DFT results

formula & case & functional & remark & result \\
\hline
the reaction Al(N(CH3)2)3* → Al(N(CH3)2)2* + N(CH3)2* on Al/Ni-terminated NiAl(110) precovered with 3.0 CH2CHCH2 per nm² & 1.64 nm² cell & harmonic transition-state theory on rev-vdW-DF2 & this method missed its lab check on clean surfaces' barriers; the layer rearranges into a higher form than its reference, and a lower one may exist; may be too fast, as any rise to the separated fragments isn't counted & log10 of the forward rate constant in s⁻¹ (200 °C) 3.8; log10 of the forward rate constant in s⁻¹ (300 °C) 5.5; log10 of the forward rate constant in s⁻¹ (400 °C) 6.8; log10 of the reaction probability per collision from the gas (300 °C, if the layer doesn't block it) -0.1 \\
loss of one Cl atom from adsorbed IrCl(CO)3 to the Ir(111) surface, leaving Ir(CO)3* and Cl*, at a C2H5 precoverage of 3.9 per nm² & slab area 1.03 × 10⁻¹⁴ cm² per cell & harmonic transition-state theory on rev-vdW-DF2 & this method missed its lab check on clean surfaces' barriers; the layer rearranges into a higher form than its reference, and a lower one may exist; an adsorbed state may be short-lived; it may split as it lands; the saddle has no imaginary mode on a rigid slab; may be too fast, as any rise to the separated fragments isn't counted & log10 of the forward rate constant in s⁻¹ (200 °C) 9.0; log10 of the forward rate constant in s⁻¹ (300 °C) 9.6; log10 of the forward rate constant in s⁻¹ (400 °C) 10.0 \\
the reaction TiBr4* → TiBr3* + Br* on Si-terminated C54-TiSi2(111) precovered with 3.7 N(CH3)2 per nm² & 1.36 nm² cell & harmonic transition-state theory on optB88-vdW//rev-vdW-DF2 & the same calculation in rev-vdW-DF2 missed its lab check on clean surfaces' barriers; an adsorbed state may be short-lived; the surface itself rearranges; the layer rearranges into a higher form than its reference, and a lower one may exist; the barrier may be far too high, as the top wasn't joined to the reactant; no saddle, as the path falls straight to the products; may be too fast, as any rise to the separated fragments isn't counted & log10 of the forward rate constant in s⁻¹ (200 °C) -1.8; log10 of the forward rate constant in s⁻¹ (300 °C) 0.5; log10 of the forward rate constant in s⁻¹ (400 °C) 2.2 \\
CH3C(O)2CHC(O)O* + O* → CH3C(O)2CC(O)O* + OH* on Rh(100) & - & harmonic transition-state theory on RPBE//rev-vdW-DF2 & - & log10 of the forward rate constant in s⁻¹ (200 °C, per site at unit coverages) -3.6; log10 of the forward rate constant in s⁻¹ (300 °C, per site at unit coverages) -0.7; log10 of the forward rate constant in s⁻¹ (400 °C, per site at unit coverages) 1.3; log10 of the backward rate constant in s⁻¹ (300 °C, per site at unit coverages) -1.6 \\
cleavage of hydrogen from surface-bound CH3CHCH, with CH3CCH and H both staying adsorbed, on Mo5Si3(110) terminated by silicon & - & harmonic transition-state theory on RPBE//rev-vdW-DF2 & - & log10 of the forward rate constant in s⁻¹ (200 °C) 5.4; log10 of the forward rate constant in s⁻¹ (300 °C) 6.7; log10 of the forward rate constant in s⁻¹ (400 °C) 7.6; log10 of the backward rate constant in s⁻¹ (300 °C, per site at unit coverages) 3.5 \\
reaction Co(Me-amd)2* → Co(Me-amd)* + Me-amd* on Si-terminated CoSi2(111) precovered with 8.1 H per nm² & 1.49 nm² cell, Me-amd: N,N'-dimethylacetamidinate & harmonic transition-state theory on RPBE//rev-vdW-DF2 & it may split as it lands; the layer has a lower arrangement that the search missed; the saddle has no imaginary mode on a rigid slab; may be too fast, as any rise to the separated fragments isn't counted & log10 of the forward rate constant in s⁻¹ (200 °C) 5.8; log10 of the forward rate constant in s⁻¹ (300 °C) 6.9; log10 of the forward rate constant in s⁻¹ (400 °C) 7.6 \\
reaction SiH3CH3* → CH3* + SiH3* on Si-terminated tetragonal MoSi2(112) precovered with 6.5 Br per nm² & slab area 1.24 × 10⁻¹⁴ cm² per cell & harmonic transition-state theory on r2SCAN+rVV10//rev-vdW-DF2 & the same calculation in rev-vdW-DF2 missed its lab check on clean surfaces' barriers; the surface itself rearranges; the layer has a lower arrangement that the search missed; the layer rearranges into a higher form than its reference, and a lower one may exist & log10 of the forward rate constant in s⁻¹ (200 °C) -15.2; log10 of the forward rate constant in s⁻¹ (300 °C) -10.7; log10 of the forward rate constant in s⁻¹ (400 °C) -7.6 \\
the reaction BH3* → BH2* + H* on Mo(110) precovered with 2.3 (Cp) per nm² & 1.75 nm² cell & harmonic transition-state theory on r2SCAN+rVV10//rev-vdW-DF2 & the same calculation in rev-vdW-DF2 missed its lab check on clean surfaces' barriers; the barrier may be too high, as the path starts above the reactants' lowest state & log10 of the forward rate constant in s⁻¹ (200 °C) 8.5; log10 of the forward rate constant in s⁻¹ (300 °C) 9.4; log10 of the forward rate constant in s⁻¹ (400 °C) 10.1; log10 of the backward rate constant in s⁻¹ (300 °C, per site at unit coverages) 6.2 \\